Calculated properties

Crystal; Space group; System; Method; Remark; Result
Pd2PtAgAu4; P4/mmm; -; r2SCAN meta-GGA; -; "field gradient Vzz (Pt) -3.85 ×10²¹ V/m²; field gradient's asymmetry (Pt) 0.00; field gradient Vzz (Au) 4.11 ×10²¹ V/m²; field gradient's asymmetry (Au) 0.84"
C2/m CoGe(100) on I23 Bi12GeO20(110); -; -; r2SCAN+rVV10 with HSE06 band edges; this method failed a lab check: a barrier's change between two metals on one substrate; electron barrier 0.85 eV
cerium antimonide; P4/mmm; -; r2SCAN+rVV10; -; "plasma frequency 3.32 eV; rms Fermi velocity 4.19 ×10⁵ m/s; resistivity times mean free path 20.5 ×10⁻¹⁶ Ω m²; lowest plasma frequency 2.15 eV; highest plasma frequency 4.88 eV; resistivity times mean free path along best axis 10.3 ×10⁻¹⁶ Ω m²"
SnAs₄Se₇; P3̄m1; p-type carriers; HSE06+SOC; -; Seebeck coefficient at 600 K (doping 1e+21 per cm³) 71 μV/K
La2Cu3AuAs4; P-4m2; -; r2SCAN meta-GGA; -; "field gradient Vzz (Au) -2.92 ×10²¹ V/m²; field gradient's asymmetry (Au) 0.00"
Hf₂ON₂; P1; substitutional niobium on the hafnium site, on the 1a site, fractional coordinates 0.51, 0.0, 0.49; r2SCAN with HSE06 band edges; -; "transition level below conduction band (+1/0) 0.52 eV; transition level above valence band (0/-1) 2.77 eV; transition level below conduction band (0/-1) 0.38 eV"
IrLiFr₃O₄; C2/c; -; r2SCAN meta-GGA; -; "quadrupole coupling size (Ir) 1007 MHz; highest NQR line (Ir) 505 MHz"
Mn3TiS6; R3; -; r2SCAN meta-GGA; -; "rms displacement along one axis at 298 K (Mn) 0.093 Å; rms displacement along one axis at 298 K (Ti) 0.098 Å; rms displacement along one axis at 298 K (S) 0.095 Å"
In₃Fe₂Sr; Cmcm; -; r2SCAN+SOC; -; "magnetic anisotropy constant 0.72 MJ/m³; magnetic anisotropy energy 0.31 meV per magnetic atom"
Fe₂SrTlBr₈; P1; -; r2SCAN+U+rVV10; -; hole mass (at 10° from a) 28 m_e
Rh₃Ni₂W; Cmmm; -; r2SCAN+SOC; -; "magnetic anisotropy constant 0.29 MJ/m³; magnetic anisotropy energy 0.070 meV per magnetic atom; magnetic anisotropy field 2.8 T; magnetic hardness parameter 2.31; bound on the energy product 13 kJ/m³"
Cu5AuZnGa2; Cmc21; 197Au Mössbauer spectrum; r2SCAN meta-GGA; -; "quadrupole splitting (Au) -1.43 mm/s; field gradient Vzz (Au) -11.8 ×10²¹ V/m²; field gradient's asymmetry (Au) 0.95"
lithium orthoniobate; P2/c; substitutional titanium on the niobium site, defect formation energy minimized over growth conditions; r2SCAN with HSE06 band edges; further charges may be stable; formation energy with Fermi level in mid gap -0.05 eV
RuCoCa₂O₆; P1̄; -; r2SCAN+U shifted to the HSE06 gap; -; "refractive index at 589 nm (at 49° from b) 2.81; refractive index at 589 nm (at 43° from c) 2.88; refractive index at 589 nm (at 40° from a) 3.35"
Au₅PtBa₁₂; C2/m; -; r2SCAN+rVV10; -; "field gradient Vzz (Pt) -0.61 ×10²¹ V/m²; field gradient's asymmetry (Pt) 0.15"
AuNiI₄; C2/m; -; r2SCAN+U+rVV10; -; "energy above hull 67 meV/atom; states at Fermi level 0.22 per eV per atom; unenhanced Sommerfeld coefficient 3.06 mJ/(mol K²); density 6.59 g/cm³; formation energy with spin-orbit coupling -0.080 eV/atom"
LiAsO3; C2/c; at 300 K; r2SCAN meta-GGA; -; frequency below which heat is carried in 100 nm grains (90%) 473 cm-1
Ga₇Co₅Y; Imm2; -; r2SCAN+SOC; -; "magnetic anisotropy constant 0.021 MJ/m³; magnetic anisotropy energy 0.0047 meV per magnetic atom"
cubic SrO(100)/orthorhombic BiInO₃(110) interface; -; -; r2SCAN+rVV10 with HSE06 band edges; -; conduction offset (film less substrate) 1.36 eV
C₉H₁₃CuN₄S₄; P1̄; -; r2SCAN+rVV10 shifted to the HSE06 gap; -; "onset of direct absorption at 10 per μm 2.95 eV; direct absorption at 589 nm 5.5 per μm"
Ni₉Mn₂Sc; P4/mmm; -; r2SCAN+SOC; -; "magnetic anisotropy constant -0.18 MJ/m³; magnetic anisotropy energy -0.016 meV per magnetic atom"
IrTiCrO₆; P4₂nm; -; r2SCAN+U; -; "field gradient Vzz (Ir) 22.8 ×10²¹ V/m²; field gradient's asymmetry (Ir) 0.02; quadrupole coupling size (Ir) 451 MHz; highest NQR line (Ir) 225 MHz"
AgCaBa; Pmm2; -; r2SCAN meta-GGA; -; "field gradient Vzz (Ag) -4.05 ×10²¹ V/m²; field gradient's asymmetry (Ag) 0.59"
F-43m CdS(110) on Fm-3m PbSe(100); -; -; r2SCAN+rVV10 with HSE06 band edges; this method missed its lab check; conduction offset (film less substrate) 0.49 eV